Computed values

compound  space group  system  theory  density of states within about 0.4 eV of the Fermi energy [states/eV per atom]
YSc2N  R-3m  neutral Y vacancy, 36-atom cell  r²SCAN  0.914